formula, space group, functional, remark, formation energy per atom [eV atom⁻¹]
SrMg2AsSb, P3m1, DFT (PBEsol), -, -0.84
CuAsS2, Pnma, DFT (PBEsol), -, -0.22
rhombohedral CdTlF6, R-3, HSE06 hybrid DFT, doubtful: it includes the strain energy of another functional's geometry, -1.61
monoclinic In2HfBr6, C2/m, HSE06 hybrid DFT, doubtful: it includes the strain energy of another functional's geometry, -1.28
rhombohedral Cd2NH, R-3m, HSE06 hybrid DFT, doubtful: it includes the strain energy of another functional's geometry, 0.64
monoclinic Sr2PbS4, P21/m, DFT (PBEsol), -, -1.20
rhombohedral Ca2Zn3Se4Te, R3m, DFT (PBEsol), -, -0.91
Nb2WAlC2, P63mc, PET-OMAD-S (machine-learned potential), -, -0.42
Ca3Ga2Sb4, C2/c, HSE06 hybrid DFT, -, -0.73
tetragonal HgZnSn2Sb4, I-4, r2SCAN meta-GGA, -, -0.05
rhombohedral HfPt2S6, R-3, HSE06+D3(BJ), -, -0.89
trigonal TiPdTe4, P-3m1, r2SCAN meta-GGA, -, -0.55